Task: estimate the r2SCAN result for TiPt3 (#139).
Answer: calculated band gap 0.00 eV

Q: What does HSE06 give for Tl3SbO4 (#13)?
A: The calculated band gap is 1.48 eV.

Task: estimate the r²SCAN+rVV10 result for BaCaTe2 (R-3m).
Answer: calculated band gap 1.77 eV

Q: What does r2SCAN give for Ca2GaON (#129)?
A: The calculated band gap is 0.00 eV.

Task: estimate the DD-r²SCANH with spin-orbit coupling result for MgMo2O7 (P21).
Answer: calculated band gap 7.29 eV

Q: What does HSE06+D3 give for Sn2OS (#129)?
A: The calculated band gap is 1.62 eV.

Task: estimate the PBEsol result for Ni2Cu2Al (#139).
Answer: calculated band gap 0.00 eV

Task: estimate the HSE06 result for TlSrF5 (#15).
Answer: calculated band gap 5.01 eV

Task: estimate the HSE06 result for CuInTe2 (#122).
Answer: calculated band gap 1.02 eV
Experimentally, CuInTe2 (I-42d) has a band gap of 0.97 eV (single crystal, 300 K, direct, n-type, In-annealed, optical absorption).

Task: estimate the HSE06+D3 result for CuBe2AlTe4 (I-42m).
Answer: calculated band gap 2.26 eV

Task: estimate the HSE06 result for CrUO5(SO4) (#14).
Answer: calculated band gap 3.87 eV

Q: What does vdW-DF3-opt2 give for LaBi3O4I4 (#38)?
A: The calculated band gap is 1.62 eV.

Task: estimate the r²SCAN+rVV10 result for Y2O2Te (I4/mmm).
Answer: calculated band gap 1.43 eV

Q: What does HSE06 give for rock-salt CaO?
A: The calculated band gap is 5.31 eV.
Experimentally, CaO (Fm-3m) has a band gap of 6.9 eV (direct, from optical data).

Task: estimate the vdW-DF3-opt2 result for As4XeKrO6 (#1).
Answer: calculated band gap 4.29 eV

Task: estimate the HSE06 result for Ba2AlNbO6 (#225).
Answer: calculated band gap 4.48 eV